## WSTe (space group P-6m2), +1% [1-100] uniaxial strain
PBE+D3(BJ) results
average volume per atom: 20.6 Å^3/atom

## ZnSn5O6 (space group Cm)
PBE+D3(BJ) results
average volume per atom: 17.3 Å^3/atom

## SnSi3O8 (space group P3)
SevenNet-l3i5 (machine-learned potential) results
remark: without LO-TO splitting
highest phonon wavenumber at q = 0 (without LO–TO splitting): 1177 1/cm

## W3MoGeSi7 (space group Pmm2), +0.75% shear strain between [001] and [010]
PET-MAD-S 1.6 (machine-learned potential) results
E_strain: 0.395 meV/atom
σ_shear: 1.271 GPa

## Sr2BiNiO5 (space group Ima2)
r2SCAN meta-GGA results
net magnetization: 0.00 μB per atom

## HfSi3O8 (space group P3), at 1.5 GPa
r2SCAN meta-GGA results
CBM effective mass: 0.61 m0

## Cd2SeTe (space group P3m1)
r2SCAN+D3(BJ) results
average volume per atom: 31.3 Å^3/atom

## OsGa3 (space group P42/mnm)
GLLB-SC results
CBM effective mass: 0.63 m0

## Co2NiSi6 (space group P-3m1)
GGA-PBEsol results
density of electronic states g(E) within roughly 0.2 eV on either side of the Fermi level: 0.219 states/eV per atom

## CSiO4 (space group C2221)
SevenNet-l3i5+D3(BJ) (machine-learned potential) results
arithmetic mean of the Voigt and Reuss shear moduli: 58.47 GPa
Young's modulus (Voigt–Reuss–Hill average): 125.3 GPa
frequency of the highest optical mode at Γ in the computed cell: 1171 1/cm
Poisson's ratio from the Hill-averaged bulk and shear moduli: 0.071
speed of sound (longitudinal, polycrystalline): 6.755 km s⁻¹
aggregate shear-wave velocity VS: 4.589 km s⁻¹

## zinc-blende GaN (space group F-43m), +1.6% biaxial strain in the (001) plane
GGA-PBE results
calculated smallest valence-to-conduction band gap at the same k-point: 1.590 eV
measured: unstrained GaN (zincblende, F-43m): band gap 3.3 eV (0 K)

## GeSi2O6 (space group C2), under biaxial strain of +1.6% in the (001) plane
GGA-PBEsol results
remark: doubtful
harmonic mean of the directional hole effective masses: 3.282 m0

## CoPt2PdSi4 (space group Pm), -2% biaxial strain in the (100) plane
GGA-PBE results
a: 5.554 Å
b: 3.437 Å
lattice constant c: 5.875 Å
crystal density: 9.888 g cm⁻³
average nearest-neighbor distance: 2.356 Å
d_min(Pt–first shell): 2.407 Å

## Ga3Al3P5As (space group Pmm2)
r2SCAN meta-GGA results
remark: doubtful: it includes the strain energy of another functional's geometry
E_form: -0.61 eV/atom

## FeNi2 (space group Fd-3m)
DFT-LDA results
average volume per atom: 10.8 Å^3/atom

## In2GaN3 (space group I-4m2)
GFN1-xTB (tight binding) results
average volume per atom: 15.6 Å^3/atom

## PtAs2 (space group Pa-3)
PET-OMAD-S (machine-learned potential) results
arithmetic mean of the Voigt and Reuss shear moduli: 76.95 GPa
Young's modulus (Voigt–Reuss–Hill average): 195.7 GPa
elastic stiffness constant C11: 274.5 GPa
elastic stiffness constant C12: 76.67 GPa
elastic stiffness constant C44: 65.00 GPa
Poisson's ratio from the Hill-averaged bulk and shear moduli: 0.271

## δ-Ni2Al3 (space group P-3m1)
GGA-PBE results
density of electronic states g(E) within roughly 0.2 eV on either side of the Fermi level: 0.269 states/eV per atom

## full-Heusler FeCo2In, -1% [111] uniaxial strain
PET-OMat-S (machine-learned potential) results
E_strain: 0.981 meV/atom
uniaxial stress σ (positive in tension): -2.402 GPa

## YScInN3 (space group I4mm)
GGA-PBEsol results
elastic stiffness constant C13: 121.3 GPa
elastic stiffness constant C33: 276.3 GPa
elastic stiffness constant C44: 116.7 GPa
Poisson's ratio from the Hill-averaged bulk and shear moduli: 0.242
speed of sound (longitudinal, polycrystalline): 7.194 km s⁻¹
aggregate shear-wave velocity VS: 4.195 km s⁻¹

## SnCO4 (space group P4/nbm)
GGA-PBEsol results
remark: doubtful
density of electronic states g(E) within roughly 0.4 eV on either side of the Fermi level: 0.101 states/eV per atom

## GaB2N3 (space group R32)
DFT-LDA results
calculated bandgap: 0.75 eV

## HfSn3S8 (space group P2/m)
vdW-DF results
remark: doubtful: it includes the strain energy of another functional's geometry
E_form: -0.76 eV/atom

## FeLa2BiO6 (space group R-3), +1.6% [1-100] uniaxial strain
GGA-PBE results
net magnetization: 0.50 μB per atom